With HSE06 on r²SCAN geometries, we obtain for an O vacancy holding one H (charge 0; with one electron trapped on metals) in low-density a-InGaZnO4 (ρ = 4.75 g/cm³) (remark: not checked against measurements; a learned potential made the glass; such forms are almost never the stable ones; some sites may ionize in a larger cell) an rms width of the whole ESR spectrum from In, Ga and H hyperfine splittings (mean of 12 sites) of 509.3 mT, a square root of the second central moment of the full In, Ga and H EPR hyperfine pattern, minimum over 12 sites of 74.8 mT, a maximum standard deviation of the full EPR spectrum due to In, Ga and H hyperfine coupling among 12 sites of 841.3 mT and a site-to-site scatter (1σ, 12 sites) in the standard deviation of the entire EPR pattern arising from In, Ga and H hyperfine interactions of 269.2 mT.